DFT results

(11-20)-oriented Mg3P2 surface [No. 164], slab thickness = 8.3 Å / PET-OMat-S (machine-learned potential) / surface energy 0.81 J/m2
CuGaO4Si [No. 9], Mn replacing Cu, 1-in-6 replacement / vdW-DF-cx (remark: doubtful: the moment doesn't fit the electron count, so bands are partly filled on this k-mesh) / net spin moment of the cell 4.783 μB / largest spin moment on one atom 4.377 μB
(001)-oriented MoW2 surface [No. 69], slab thickness = 13.5 Å / DFT (PBE) / mean distance to the nearest neighbour 2.699 Å / distance between the film's outermost nuclei 11.05 Å / shortest distance between two atoms 2.673 Å
rock-salt AlAs [Fm-3m] / WC / density of states within about 0.2 eV of the Fermi level 0.418 states/eV per atom / mean Fermi velocity 7.411 10⁵ m/s
I2N2TiZr [No. 25], isolated sheet, thickness of 2 layers / PBE+D3(BJ) (remark: doubtful) / ionization energy 5.30 eV
Ge4Se3Te, isolated sheet / PBE0@PBE / ionization energy 4.86 eV
GeSSe [No. 156], isolated sheet, thickness of 3 layers / r²SCAN+D3(BJ) (remark: doubtful) / ionization energy 6.30 eV
TaW [Cmmm], (100) surface, 9.7 Å film / DFT (PBEsol) / work function 3.35 eV
Ge5Sn3 [No. 215], neutral vacancy on the Sn sublattice, 32-atom host supercell / DFT (PBE) / density of states within about 0.4 eV of the Fermi level 0.275 states/eV per atom
CdHgSSe [R3m], (11-20) surface, 8.5 Å film / r2SCAN meta-GGA / electron affinity 4.50 eV
GeSi2O6 [C2], Al substituting for Si, 1 in 8 / DFT (PBE) / substitution energy 2.34 eV
CoOPtSe [No. 160] / CHGNet 0.3.0 (machine-learned potential) / lowest optical phonon at the zone centre (negative if imaginary) 63.27 cm⁻¹